Relaxed structures from a DFT study of Zn on Si's site near the interface of amorphous SiO2 on amorphous InGaZnO4

They can include metastable forms and reference structures, such as a clean host or a free molecule. Learned potentials proposed many of the starting structures, and made any amorphous part.

A periodic cell (Ga20In20O150Si34Zn21, charge -1, net moment 1 μB), relaxed in r2SCAN:
245
Lattice="11 0 0 0 11 0 0 0 26.3236" pbc="T T T"
O 4.433 10.196 0.113
Si 9.703 10.14 0.179
Zn 9.025 2.151 0.402
O 10.247 0.639 0.492
O 1.67 7.384 0.544
O 6.838 4.631 0.646
Zn 0.342 5.902 0.605
O 8.099 10.019 0.601
O 2.007 2.403 0.658
O 4.273 3.983 0.653
O 1.871 10.279 0.692
O 7.17 1.77 0.775
In 5.317 6.002 0.966
O 9.477 6.263 1.04
O 6.453 7.782 1.077
O 10.375 9.027 1.133
In 8.484 7.937 1.553
In 1.031 0.879 1.704
Ga 7.479 0.357 1.832
O 9.2 3.459 1.848
Zn 2.749 3.811 1.942
Ga 1.12 8.686 1.935
O 0.999 4.772 2.139
Zn 4.321 9.998 2.1
Zn 7.397 3.78 2.397
O 4.271 5.715 2.716
O 6.051 10.643 2.715
O 2.899 8.772 2.801
Ga 10.644 3.692 2.881
O 5.804 2.881 3.079
O 0.722 10.309 3.143
O 0.278 7.507 3.161
O 3.479 0.403 3.337
O 8.618 0.464 3.304
O 0.432 2.083 3.281
O 8.162 8.36 3.525
O 3.179 3.388 3.771
Ga 5.004 4.382 3.813
O 6.91 5.264 3.765
Zn 0.986 5.861 3.846
Zn 3.742 7.292 3.815
In 5.317 1.155 4.124
Ga 2.32 10.192 4.125
Zn 7.496 10.022 4.179
In 10.45 0.595 4.484
O 10.363 4.534 4.522
Zn 6.851 7.132 4.586
O 5.273 8.173 4.56
In 9.931 8.011 4.657
O 2.469 6.27 4.973
Ga 2.586 2.244 5.074
In 8.311 4.757 5.348
O 1.628 0.671 5.387
O 9.847 9.886 5.531
O 6.472 10.963 5.49
O 4.805 4.744 5.602
O 2.463 9.133 5.63
O 7.143 3.076 5.736
O 8.505 6.79 5.691
O 4.256 1.825 5.889
O 9.917 1.835 6.144
O 0.139 7.113 6.141
Zn 5.159 9.16 6.165
Zn 10.848 3.602 6.307
Ga 3.124 5.019 6.306
O 1.859 3.543 6.36
Ga 1.884 7.575 6.467
In 7.855 1.254 6.568
Ga 5.625 3.573 6.829
In 2.014 10.52 7.23
O 9.43 4.728 7.287
O 6.274 7.956 7.25
O 2.949 6.423 7.463
Ga 9.979 6.57 7.49
Zn 9.961 9.814 7.466
O 4.268 10.136 7.573
Ga 4.495 0.958 7.657
O 6.064 1.862 7.768
O 6.58 4.918 7.798
O 3.987 3.902 7.94
O 8.126 10.61 7.876
Ga 7.543 8.871 8.126
O 2.751 1.24 8.246
O 9.243 8.105 8.229
O 1.602 8.657 8.191
Zn 10.321 1.629 8.341
O 0.246 10.97 8.293
Ga 2.36 3.026 8.405
O 8.498 2.244 8.524
Zn 5.739 6.601 8.519
Ga 7.957 4.033 8.667
O 0.515 3.189 8.769
O 0.344 6.117 8.77
In 2.266 6.95 9.4
Ga 6.792 1.439 9.518
O 4.323 7.624 9.567
Ga 10.768 4.644 9.673
O 5.029 0.658 9.799
Zn 4.821 4.08 9.849
O 6.862 9.04 9.846
In 4.767 9.585 9.82
Zn 0.91 9.625 9.909
O 6.624 3.29 10.008
O 8.941 4.921 9.974
O 3.097 3.027 10.234
O 6.281 6.117 10.505
O 3.48 5.542 10.604
O 2.803 10.119 10.759
O 10.36 10.403 10.808
O 7.684 0.741 10.976
In 3.139 1.123 10.968
In 8.413 9.711 11.006
O 1.367 8.004 11.078
O 0.546 4.974 11.325
Ga 7.933 5.873 11.27
O 9.785 2.562 11.443
Ga 4.753 6.734 11.356
Zn 2.366 4.248 11.539
O 8.988 7.316 11.7
Ga 10.602 0.943 11.823
In 7.758 2.72 11.86
O 1.289 1.651 11.987
O 4.747 8.519 12.081
In 0.138 6.912 12.334
O 5.723 2.539 12.405
Zn 10.624 3.844 12.641
O 7.616 4.685 12.651
In 2.681 8.96 12.719
O 7.608 9.496 12.924
O 3.61 1.113 13.056
O 4.569 5.732 13.097
O 9.932 0.074 13.378
O 2.189 6.89 13.392
O 2.448 4.189 13.481
Si 5.104 1.542 13.559
O 10.251 5.51 13.646
Zn 8.533 7.898 13.585
Ga 5.76 9.204 13.555
O 5.929 0.144 13.682
Zn 7.906 0.254 13.746
O 10.437 8.415 13.689
O 1.382 10.208 13.772
In 5.937 4.226 13.926
Si 3.112 5.647 13.901
In 1.925 2.034 14.009
O 8.233 2.134 14.057
Si 10.842 9.918 14.129
O 10.879 2.695 14.177
O 6.622 7.718 14.387
O 4.083 9.23 14.542
O 5.07 2.528 14.814
Si 9.489 2.575 15.012
Si 9.786 5.484 15.191
O 8.666 6.669 15.404
O 3.445 5.687 15.486
O 9.138 4.059 15.578
O 6.387 5.282 15.572
Si 7.007 6.727 15.621
O 10.359 10.054 15.687
O 2.124 2.042 15.991
O 0.081 5.764 16.104
Si 4.069 9.705 16.105
O 9.734 1.567 16.249
O 5.399 10.601 16.309
O 2.767 10.546 16.537
O 7.909 10.777 16.504
Si 9.514 0.02 16.662
O 4.416 3.755 17.03
Si 3.628 5.138 17.003
O 6.667 7.43 17.034
O 4.227 8.473 17.129
Si 2.5 1.036 17.162
Si 6.525 0.198 17.277
O 6.338 1.799 17.413
O 2.13 4.973 17.611
Si 0.615 5.521 17.597
Si 4.995 2.57 17.936
Si 5.285 7.512 17.881
O 3.815 1.462 18.032
O 4.495 6.115 17.969
O 1.297 0.959 18.239
O 9.969 10.743 18.177
O 0.574 6.97 18.321
O 10.637 4.496 18.374
O 6.475 10.547 18.761
Si 10.939 0.717 19.044
O 10.07 2.063 19.261
O 5.772 8.07 19.329
O 5.405 3.204 19.373
O 2.61 8.059 19.636
Si 10.388 3.58 19.681
Si 1.15 7.36 19.763
Si 5.894 9.588 19.923
O 4.363 9.933 20.347
O 3.192 4.182 20.37
O 0.284 0.056 20.466
O 0.162 8.418 20.479
O 0.735 3.49 20.568
Si 4.766 3.947 20.645
O 9.184 4.204 20.565
O 1.284 6.039 20.681
O 5.379 5.436 20.912
Si 3.338 8.809 20.884
Si 1.804 4.563 21.074
Si 0.613 9.736 21.316
O 6.768 9.705 21.268
O 2.183 9.596 21.696
O 4.024 7.653 21.796
O 4.959 3.057 21.963
Si 8.802 4.07 22.136
Si 5.032 6.431 22.142
O 7.571 3.061 22.299
O 6.111 0.884 22.617
O 6.403 7.093 22.626
O 1.962 4.528 22.68
O 10.829 9.809 22.698
Si 6.789 10.442 22.737
O 8.459 5.504 22.804
Si 6.161 2.479 22.907
O 10.162 3.608 22.897
O 8.855 8.087 23.038
O 8.367 10.673 23.081
O 4.359 5.521 23.33
Si 7.823 6.882 23.347
Si 9.446 9.538 23.437
Si 2.937 4.968 23.879
O 6.107 9.556 23.891
O 5.941 2.881 24.409
Si 10.495 3.596 24.478
O 2.276 6.241 24.65
O 0.656 2.478 24.714
O 3.013 3.628 24.841
O 7.576 6.789 24.945
O 2.641 8.994 24.919
O 2.74 0.823 25.033
O 9.829 9.634 24.997
O 9.043 3.216 25.159
O 10.775 5.014 25.224
Si 2.138 2.328 25.356
Si 2.696 7.491 25.593
In 5.895 8.764 25.689
Si 2.933 10.366 25.782
In 8.551 5.178 25.9
O 4.276 7.272 25.959
Zn 5.89 2.958 26.24

A periodic cell (Ga20In20O150Si34Zn21, charge -2), relaxed in r2SCAN:
245
Lattice="11 0 0 0 11 0 0 0 26.3236" pbc="T T T"
O 4.691 10.308 0.035
O 7.573 9.746 0.196
In 8.744 4.723 0.31
O 6.763 4.651 0.405
O 4.176 4.162 0.508
O 1.472 7.644 0.509
O 2.087 2.468 0.7
Zn 0.409 5.997 0.685
O 6.833 1.687 0.76
O 2.037 10.438 0.827
Ga 6.236 0 0.868
In 5.231 5.875 0.966
O 9.519 6.441 1.063
O 9.957 9.358 1.209
O 6.204 7.758 1.344
In 8.281 7.89 1.659
Ga 0.781 8.944 1.765
Zn 2.939 3.985 1.959
O 9.109 3.592 2.059
O 1.064 4.832 2.191
In 1.986 1.079 2.261
Zn 7.796 2.279 2.545
Zn 5.07 8.886 2.62
O 6.097 10.564 2.621
Ga 10.742 3.648 2.833
O 3.166 8.373 2.759
O 4.401 5.436 2.867
O 0.279 1.944 3.075
O 0.252 7.63 3.091
O 6.01 2.759 3.238
O 0.887 10.235 3.186
O 3.519 0.083 3.379
O 2.954 2.709 3.481
O 8.177 8.529 3.613
Ga 5.647 4.447 3.839
Zn 0.942 5.973 3.839
Zn 3.827 6.939 3.933
Ga 2.512 9.655 3.918
Zn 7.639 10.334 3.91
O 8.533 1.042 3.957
O 7.085 5.593 3.954
In 5.168 1.084 4.093
O 10.539 4.542 4.519
O 5.28 8.164 4.513
In 10.614 0.686 4.571
In 10.019 8.202 4.652
O 2.442 6.183 5.034
Zn 6.966 7.337 4.957
Ga 2.595 2.229 5.202
In 8.551 4.864 5.262
O 6.407 10.896 5.38
O 1.557 0.755 5.513
O 4.805 4.544 5.512
O 2.583 9.11 5.648
O 9.881 10.019 5.596
O 7.304 3.282 5.754
O 8.725 6.91 5.792
O 4.231 1.73 5.918
O 0.231 7.266 6.13
Zn 5.221 9.338 6.068
In 7.93 1.315 6.232
O 10.043 1.943 6.239
Ga 3.225 5.008 6.349
O 1.948 3.583 6.399
Zn 10.951 3.69 6.355
Ga 1.978 7.59 6.513
Ga 5.759 3.636 6.844
O 6.359 7.996 7.081
In 2.081 10.576 7.193
O 9.532 4.828 7.303
Ga 10 6.722 7.426
O 3.075 6.447 7.478
Zn 9.969 9.984 7.526
O 6.176 1.901 7.609
O 4.311 10.164 7.567
Ga 4.585 0.994 7.711
O 6.63 5.019 7.819
O 8.016 10.786 7.85
O 4.079 3.935 7.959
Ga 7.555 8.979 8.03
O 9.27 8.265 8.234
O 1.714 8.715 8.203
O 0.327 0.029 8.346
O 2.82 1.268 8.328
Zn 10.426 1.722 8.264
Ga 2.455 3.065 8.447
O 8.608 2.305 8.488
Zn 5.769 6.684 8.479
Ga 8.03 4.069 8.617
O 0.616 3.291 8.78
O 0.371 6.263 8.752
Ga 7.066 1.329 9.274
In 2.318 7.003 9.406
O 4.397 7.648 9.546
Ga 10.801 4.759 9.601
O 5.168 0.682 9.679
O 6.88 8.984 9.754
In 4.803 9.624 9.759
O 6.709 3.226 9.913
Zn 4.947 4.083 9.86
Zn 0.968 9.66 9.887
O 8.976 4.966 9.951
O 3.206 3.073 10.271
O 6.257 6.034 10.523
O 3.441 5.607 10.615
O 2.883 10.135 10.752
O 10.385 10.323 10.81
O 7.765 0.653 10.882
In 3.187 1.144 10.919
In 8.446 9.587 10.959
O 1.401 8.04 11.106
O 0.533 5.001 11.302
Ga 7.938 5.842 11.255
O 9.777 2.53 11.417
Ga 4.755 6.728 11.36
Zn 2.355 4.273 11.513
In 7.729 2.651 11.739
O 8.971 7.309 11.693
Ga 10.591 0.908 11.757
O 1.292 1.602 11.927
O 4.754 8.486 12.089
In 0.165 6.912 12.342
O 5.715 2.502 12.36
Zn 10.575 3.846 12.583
O 7.648 4.619 12.608
In 2.689 8.965 12.709
O 7.59 9.456 12.873
O 3.601 1.102 13.037
O 4.562 5.684 13.102
O 9.934 0.063 13.348
O 2.191 6.858 13.411
Si 5.098 1.524 13.534
O 2.422 4.148 13.452
Ga 5.752 9.192 13.545
Zn 7.904 0.232 13.617
O 10.241 5.508 13.637
Zn 8.526 7.886 13.592
O 5.921 0.12 13.654
O 10.427 8.403 13.69
O 1.374 10.198 13.784
In 5.973 4.186 13.878
Si 3.099 5.592 13.894
In 1.885 1.99 13.966
O 8.201 2.098 13.983
O 10.851 2.693 14.136
Si 10.828 9.913 14.119
O 6.617 7.739 14.423
O 4.048 9.239 14.511
O 5.089 2.512 14.788
Si 9.446 2.547 14.94
Si 9.749 5.44 15.171
O 8.643 6.639 15.407
O 9.059 4.023 15.506
O 6.355 5.26 15.53
O 3.397 5.574 15.488
Si 6.981 6.698 15.623
O 10.318 10.052 15.673
O 2.081 1.958 15.964
O 0.025 5.644 16.126
Si 4.013 9.674 16.084
O 9.678 1.561 16.2
O 5.326 10.589 16.305
O 7.848 10.762 16.467
Si 9.45 0.022 16.626
O 2.702 10.475 16.566
Si 3.564 5.033 17.004
O 4.19 8.4 17.046
O 4.409 3.684 17.099
O 6.617 7.34 17.058
Si 2.423 0.975 17.166
Si 6.474 0.144 17.27
O 6.275 1.734 17.492
O 2.066 4.813 17.607
Si 0.578 5.447 17.619
Si 5.2 7.435 17.85
Si 4.926 2.486 18.022
O 4.379 6.061 17.957
O 3.727 1.397 18.06
O 1.212 0.916 18.247
O 0.64 6.952 18.226
O 9.862 10.771 18.157
O 10.564 4.528 18.488
O 6.45 10.43 18.723
Si 10.849 0.69 19.061
O 10.034 2.065 19.329
O 5.639 7.99 19.306
O 5.31 3.065 19.495
O 2.615 8.171 19.563
Si 1.237 7.325 19.667
Si 10.32 3.585 19.785
Si 5.867 9.489 19.895
O 1.554 5.94 20.42
O 4.386 9.939 20.407
O 0.189 8.261 20.474
O 0.134 10.931 20.451
O 0.654 3.501 20.675
O 3.135 3.762 20.731
O 9.146 4.192 20.729
Si 4.739 3.814 20.8
O 5.119 5.391 20.877
Si 3.293 8.851 20.883
Si 1.785 4.522 21.148
O 6.817 9.497 21.187
Si 0.523 9.623 21.306
O 2.106 9.617 21.671
O 3.906 7.652 21.784
Si 4.885 6.407 22.123
O 5.254 3.113 22.157
Si 8.84 3.981 22.323
O 6.171 0.714 22.353
O 7.854 2.708 22.437
O 6.309 6.992 22.524
O 1.77 4.851 22.716
O 10.702 9.606 22.674
Si 6.696 10.219 22.656
Si 6.373 2.215 22.897
O 8.799 7.765 22.894
O 8.136 5.245 23.032
O 10.251 3.729 23.069
O 8.235 10.345 23.206
O 4.239 5.555 23.363
Si 7.641 6.736 23.402
Si 9.35 9.187 23.422
O 5.788 9.492 23.743
Si 2.797 5.06 23.94
O 6.3 2.24 24.514
Si 10.527 3.526 24.664
O 2.886 3.607 24.661
O 0.639 2.349 24.792
O 2.212 6.338 24.777
O 7.285 6.981 24.953
O 2.729 9.132 25.023
O 9.671 9.075 24.998
O 2.897 0.903 25.101
O 9.038 3.205 25.238
Zn 7.99 1.639 25.404
Si 2.14 2.346 25.415
In 5.916 8.471 25.5
O 10.885 4.827 25.551
Si 2.64 7.626 25.673
Si 3.082 10.483 25.896
O 9.424 0.573 25.985
O 4.185 7.33 26.09
Zn 5.646 3.139 26.183
Si 9.233 10.042 26.225

A periodic cell (Ga20In20O150Si34Zn21, charge -2), relaxed in r2SCAN:
245
Lattice="11 0 0 0 11 0 0 0 26.3236" pbc="T T T"
O 4.636 10.344 0
O 7.799 9.6 0.111
O 6.415 4.512 0.395
In 8.508 4.694 0.392
O 1.454 7.68 0.555
O 7.096 1.568 0.799
O 2.005 2.941 0.796
Zn 0.156 6.189 0.84
In 5.321 6.114 0.855
O 2.062 10.59 0.973
Ga 5.617 0.528 1.121
O 4.36 1.846 1.098
O 9.219 6.428 1.138
O 10.104 9.419 1.183
O 6.157 7.916 1.374
In 8.279 8.123 1.619
Ga 0.848 8.996 1.849
O 9.076 3.59 2.093
In 2.381 1.374 2.172
Zn 2.697 4.243 2.242
O 0.901 4.963 2.275
Zn 7.852 2.176 2.546
O 4.311 5.378 2.572
Zn 5.023 8.988 2.647
O 6.018 10.655 2.673
Ga 10.726 3.606 2.838
O 3.092 8.508 2.78
O 0.129 7.576 3.013
O 0.482 1.971 3.076
O 6.085 2.761 3.283
O 0.786 10.118 3.385
O 3.491 0.224 3.559
O 3.051 2.921 3.63
O 8.143 8.615 3.61
Ga 5.567 4.438 3.743
Zn 3.751 6.975 3.815
O 6.984 5.605 3.865
Zn 7.612 10.408 3.897
O 8.606 1.048 3.989
Zn 0.755 6.015 4.005
Ga 2.48 9.785 4.01
In 5.221 1.149 4.221
In 10.7 0.691 4.542
O 10.469 4.482 4.537
O 5.231 8.132 4.47
In 10.015 8.314 4.599
O 2.455 6.157 4.943
Zn 6.958 7.363 4.878
In 8.472 4.865 5.186
Ga 2.606 2.248 5.267
O 4.808 4.596 5.45
O 6.43 10.893 5.433
O 1.613 0.754 5.58
O 9.888 10.067 5.649
O 8.726 6.908 5.684
O 2.67 9.116 5.692
O 7.311 3.258 5.772
O 4.272 1.844 6.006
O 0.245 7.227 6.019
Zn 5.174 9.31 6.059
O 10.109 1.917 6.246
In 8.006 1.309 6.27
Ga 3.222 5.031 6.299
O 1.937 3.616 6.433
Zn 10.92 3.694 6.359
Ga 1.966 7.617 6.5
Ga 5.726 3.607 6.798
O 6.353 8.002 7.043
O 9.494 4.837 7.257
Ga 9.983 6.711 7.337
In 2.117 10.583 7.257
O 3.064 6.463 7.432
O 6.209 1.892 7.635
Zn 9.998 9.989 7.567
O 4.32 10.182 7.588
Ga 4.618 1.002 7.783
O 6.606 5.003 7.789
O 4.097 3.978 7.946
O 8.024 10.784 7.908
Ga 7.55 8.97 8.011
O 9.265 8.246 8.157
O 1.664 8.706 8.177
Zn 10.484 1.74 8.28
O 0.356 0.036 8.396
O 2.842 1.304 8.376
Zn 5.718 6.663 8.405
O 8.652 2.303 8.457
Ga 2.477 3.115 8.454
Ga 8.031 4.063 8.567
O 0.358 6.264 8.681
O 0.636 3.315 8.814
Ga 7.129 1.301 9.261
In 2.285 7.019 9.379
O 4.393 7.641 9.507
Ga 10.781 4.792 9.582
O 5.188 0.666 9.71
O 6.891 8.937 9.745
Zn 5.018 4.075 9.843
In 4.824 9.607 9.795
O 6.761 3.201 9.897
O 8.953 4.987 9.907
Zn 0.965 9.678 9.918
O 3.26 3.117 10.278
O 6.184 5.943 10.514
O 3.328 5.68 10.636
O 2.879 10.14 10.739
O 10.365 10.316 10.82
O 7.781 0.637 10.891
In 3.186 1.161 10.889
In 8.436 9.565 10.965
O 1.373 8.055 11.101
Ga 7.898 5.825 11.222
O 0.493 5.024 11.29
Ga 4.71 6.717 11.336
O 9.768 2.539 11.406
Zn 2.32 4.28 11.493
Ga 10.573 0.914 11.747
In 7.723 2.641 11.738
O 8.927 7.295 11.683
O 1.282 1.605 11.894
O 4.746 8.484 12.064
O 5.705 2.504 12.34
In 0.152 6.918 12.345
Zn 10.543 3.866 12.575
O 7.646 4.618 12.597
In 2.674 8.967 12.698
O 7.574 9.447 12.876
O 3.585 1.107 13.012
O 4.535 5.679 13.087
O 9.921 0.074 13.345
O 2.385 4.152 13.433
O 2.172 6.866 13.419
Si 5.082 1.525 13.513
Ga 5.737 9.187 13.536
O 5.902 0.119 13.63
Zn 7.886 0.225 13.61
Zn 8.502 7.865 13.586
O 10.241 5.52 13.656
O 10.397 8.411 13.676
O 1.357 10.197 13.771
In 1.869 1.998 13.938
In 5.957 4.187 13.855
Si 3.075 5.587 13.883
O 8.183 2.093 13.969
O 10.833 2.698 14.117
Si 10.811 9.917 14.109
O 6.597 7.731 14.421
O 4.034 9.239 14.498
O 5.073 2.512 14.767
Si 9.429 2.546 14.922
Si 9.732 5.434 15.184
O 8.626 6.635 15.415
O 9.03 4.018 15.49
O 6.34 5.25 15.513
O 3.379 5.545 15.478
Si 6.961 6.688 15.619
O 10.313 10.054 15.667
O 2.085 1.962 15.935
Si 3.998 9.676 16.072
O 9.668 1.567 16.183
O 10.993 5.602 16.165
O 5.313 10.59 16.289
O 7.837 10.763 16.435
Si 9.437 0.028 16.609
O 2.691 10.481 16.558
Si 3.557 4.999 16.992
O 4.176 8.403 17.034
Si 2.41 0.986 17.148
O 4.449 3.682 17.104
O 6.587 7.319 17.056
Si 6.468 0.131 17.255
O 6.269 1.715 17.506
O 2.065 4.713 17.587
Si 0.589 5.375 17.637
Si 5.169 7.425 17.843
O 4.329 6.06 17.947
Si 4.925 2.474 18.036
O 3.707 1.406 18.054
O 9.831 10.797 18.146
O 1.183 0.942 18.214
O 0.724 6.867 18.247
O 10.581 4.497 18.551
O 6.46 10.392 18.694
Si 10.838 0.693 19.052
O 5.619 7.971 19.301
O 10.037 2.059 19.398
O 5.303 3.041 19.517
O 2.655 8.142 19.557
Si 1.303 7.261 19.685
Si 10.316 3.579 19.863
Si 5.88 9.469 19.88
O 0.223 8.201 20.433
O 4.406 9.943 20.399
O 0.145 10.886 20.406
O 1.635 5.912 20.511
O 0.64 3.505 20.775
O 3.149 3.681 20.806
Si 4.756 3.776 20.842
O 9.132 4.202 20.788
O 5.093 5.367 20.898
Si 3.308 8.858 20.869
Si 1.82 4.476 21.23
O 6.848 9.474 21.159
Si 0.524 9.575 21.254
O 2.103 9.61 21.64
O 3.911 7.666 21.779
Si 4.905 6.437 22.106
O 5.336 3.092 22.187
O 6.265 0.682 22.337
Si 8.802 4.003 22.383
O 7.939 2.645 22.499
O 6.334 7.036 22.458
O 10.663 9.52 22.584
Si 6.72 10.165 22.644
O 1.851 4.744 22.817
Si 6.442 2.167 22.928
O 8.813 7.608 23.015
O 7.934 5.161 23.102
O 10.209 3.926 23.161
O 8.231 10.172 23.272
O 4.291 5.633 23.392
Si 9.398 9.054 23.44
Si 7.546 6.69 23.467
O 5.726 9.485 23.688
Si 2.854 5.188 23.99
O 6.354 2.153 24.544
O 2.189 6.496 24.699
O 0.72 2.687 24.825
Si 10.483 3.742 24.758
O 3.093 3.874 24.959
O 7.072 6.939 24.996
O 9.899 8.958 24.965
O 2.608 9.271 25.105
O 2.764 1.089 25.245
O 9.034 3.239 25.342
Zn 8.107 1.541 25.434
Si 2.161 2.609 25.545
O 10.73 5.056 25.639
In 5.988 8.729 25.554
O 9.615 0.489 25.737
Si 2.578 7.734 25.686
Si 3.013 10.621 25.963
O 4.138 7.413 26.075
Si 9.398 9.986 26.13
Zn 5.599 2.843 26.255

A periodic cell (Ga20In20O150Si34Zn21, charge -2), relaxed in r2SCAN:
245
Lattice="11 0 0 0 11 0 0 0 26.3236" pbc="T T T"
Si 9.251 10.021 -0.002
O 9.842 0.473 0.068
O 7.576 9.921 0.1
O 6.426 4.794 0.237
O 1.408 7.823 0.363
Zn 9.021 2.045 0.488
Zn 0.952 5.776 0.51
O 2.89 5.438 0.69
Ga 6.273 0.151 0.769
O 7.02 1.779 0.827
O 2.565 2.602 0.777
In 4.848 6.015 0.843
O 2.243 10.675 0.781
O 9.321 6.236 1.325
O 6.152 7.795 1.28
O 9.779 9.116 1.263
Ga 0.594 8.766 1.785
O 8.999 3.362 1.942
In 8.164 7.73 1.883
Zn 2.793 4.156 2.137
In 2.006 1.139 2.226
O 0.829 4.769 2.259
O 6.049 10.639 2.532
Zn 5.037 8.952 2.577
O 3.179 8.337 2.694
Zn 7.688 2.288 2.822
Ga 10.549 3.604 2.845
O 4.476 5.377 2.826
O 0.221 1.903 3.015
O 0.848 10.167 3.046
O 0.193 7.554 3.169
O 5.901 2.76 3.269
O 3.434 0.083 3.446
O 2.897 2.757 3.527
O 8.105 8.539 3.762
Ga 2.445 9.596 3.824
Ga 5.665 4.467 3.872
Zn 0.82 5.871 3.899
Zn 3.805 6.9 3.861
Zn 7.504 10.33 3.892
O 7.096 5.608 4.018
O 8.502 0.972 4.063
In 5.073 1.079 4.111
O 5.235 8.156 4.476
In 10.61 0.657 4.562
O 10.386 4.437 4.562
In 9.979 8.147 4.726
O 2.423 6.139 4.97
Zn 6.897 7.333 5.06
Ga 2.549 2.251 5.231
In 8.469 4.856 5.397
O 6.296 10.885 5.372
O 1.523 0.78 5.519
O 4.79 4.578 5.526
O 2.501 9.09 5.584
O 10.144 9.947 5.639
O 7.227 3.219 5.741
O 4.206 1.802 5.948
O 8.679 6.902 5.901
Zn 5.129 9.314 6.04
O 0.212 7.087 6.12
In 7.887 1.27 6.278
O 10.004 1.878 6.281
Ga 3.187 5.01 6.326
O 1.893 3.598 6.427
Zn 10.888 3.622 6.388
Ga 1.935 7.57 6.465
Ga 5.682 3.581 6.842
O 6.298 7.97 7.07
In 1.996 10.546 7.159
O 9.488 4.78 7.367
O 3.053 6.453 7.442
Ga 9.991 6.678 7.478
O 6.121 1.85 7.647
Zn 9.971 9.933 7.554
O 4.24 10.142 7.554
Ga 4.511 0.969 7.701
O 8.072 10.672 7.711
O 6.6 4.978 7.794
O 4.033 3.92 7.96
Ga 7.545 8.918 8.001
O 1.637 8.678 8.153
O 2.755 1.248 8.304
Zn 10.344 1.667 8.31
O 9.257 8.211 8.29
O 0.302 0.005 8.406
Ga 2.393 3.045 8.431
O 8.518 2.267 8.517
Zn 5.729 6.643 8.462
Ga 7.986 4.052 8.644
O 0.553 3.24 8.792
O 0.358 6.206 8.779
Ga 6.914 1.415 9.361
In 2.289 6.99 9.376
O 4.362 7.632 9.524
Ga 10.767 4.708 9.624
O 5.074 0.68 9.704
O 6.846 9.025 9.716
In 4.761 9.609 9.745
Zn 4.86 4.088 9.857
Zn 0.921 9.649 9.89
O 6.637 3.263 9.954
O 8.945 4.923 9.986
O 3.134 3.054 10.259
O 6.264 6.082 10.507
O 3.445 5.582 10.592
O 2.835 10.113 10.735
O 7.689 0.676 10.881
In 3.125 1.125 10.906
In 8.388 9.629 10.946
O 10.34 10.317 10.852
O 1.371 8.02 11.077
O 0.514 4.984 11.312
Ga 7.919 5.84 11.27
Ga 4.745 6.728 11.34
O 9.756 2.511 11.443
Zn 2.336 4.273 11.513
O 8.964 7.299 11.698
Ga 10.569 0.892 11.805
In 7.722 2.653 11.788
O 1.264 1.594 11.948
O 4.74 8.495 12.052
In 0.134 6.911 12.328
O 5.7 2.501 12.363
Zn 10.573 3.837 12.598
O 7.616 4.623 12.625
In 2.671 8.955 12.685
O 7.585 9.469 12.877
O 3.583 1.083 13.014
O 4.545 5.694 13.085
O 9.92 0.057 13.402
O 2.174 6.863 13.382
Si 5.076 1.508 13.518
O 2.418 4.152 13.451
Ga 5.742 9.184 13.515
O 5.91 0.116 13.647
Zn 8.52 7.891 13.576
Zn 7.894 0.212 13.732
O 10.254 5.5 13.651
O 10.421 8.396 13.71
O 1.371 10.186 13.768
In 5.925 4.178 13.876
Si 3.083 5.606 13.88
In 1.889 1.993 13.971
O 8.199 2.096 14.021
O 10.852 2.692 14.144
Si 10.835 9.9 14.141
O 6.597 7.702 14.361
O 4.047 9.223 14.484
O 5.042 2.493 14.775
Si 9.455 2.553 14.963
Si 9.75 5.45 15.181
O 8.629 6.639 15.38
O 9.074 4.029 15.53
O 6.348 5.243 15.52
O 3.38 5.612 15.473
Si 6.968 6.685 15.579
O 10.38 10.051 15.711
O 2.062 1.962 15.967
Si 4.026 9.662 16.055
O 9.717 1.572 16.221
O 0.002 5.685 16.159
O 5.362 10.547 16.267
O 7.89 10.779 16.39
O 2.73 10.486 16.531
Si 9.492 0.03 16.636
O 4.382 3.688 17.023
Si 3.557 5.049 16.983
O 6.611 7.356 16.999
O 4.176 8.389 17.022
Si 6.509 0.149 17.204
Si 2.441 0.974 17.154
O 6.286 1.738 17.398
O 2.065 4.842 17.601
Si 0.582 5.486 17.641
Si 5.209 7.437 17.814
Si 4.946 2.504 17.941
O 4.402 6.053 17.938
O 3.757 1.406 18.024
O 1.245 0.878 18.247
O 0.673 6.988 18.248
O 9.863 10.794 18.181
O 10.584 4.574 18.538
O 6.539 10.442 18.654
Si 10.882 0.698 19.074
O 5.689 8.001 19.25
O 10.097 2.091 19.327
O 5.367 3.133 19.378
O 2.689 8.165 19.554
Si 1.283 7.369 19.682
Si 10.373 3.599 19.819
Si 5.957 9.499 19.825
O 4.481 9.973 20.324
O 1.54 6 20.482
O 0.263 8.34 20.474
O 0.178 10.978 20.484
O 3.186 3.887 20.572
O 0.711 3.526 20.704
Si 4.79 3.858 20.696
O 9.194 4.152 20.789
Si 3.402 8.887 20.833
O 5.237 5.415 20.852
Si 1.848 4.562 21.135
O 6.934 9.473 21.091
Si 0.636 9.68 21.322
O 2.231 9.675 21.619
O 4.071 7.715 21.733
O 5.223 3.059 22.011
Si 5.018 6.45 22.083
O 6.264 0.693 22.205
Si 8.885 3.938 22.378
O 7.78 2.796 22.527
O 6.47 6.97 22.496
Si 6.871 10.241 22.544
O 1.897 4.8 22.719
O 10.898 9.628 22.737
Si 6.302 2.177 22.841
O 8.935 7.845 22.884
O 8.425 10.436 23.01
O 10.271 3.599 23.148
O 8.347 5.289 23.103
O 4.348 5.652 23.336
Si 7.809 6.788 23.355
Si 9.482 9.284 23.402
O 6.061 9.436 23.652
Si 2.882 5.244 23.919
O 5.961 2.111 24.386
O 2.239 6.621 24.536
Si 10.532 3.721 24.752
O 3.055 3.871 24.789
O 2.71 9.384 24.926
O 2.923 1.132 24.987
O 7.49 6.952 24.951
O 9.682 9.205 24.994
O 0.728 2.697 25.152
O 9.036 3.366 25.388
O 10.767 5.191 25.385
Si 2.328 2.578 25.501
Si 2.618 7.866 25.546
In 6.029 8.593 25.487
Si 3.161 10.715 25.793
Zn 6.259 3.09 25.868
O 4.208 7.597 25.882
In 8.457 5.277 26.141
O 4.795 10.502 26.166
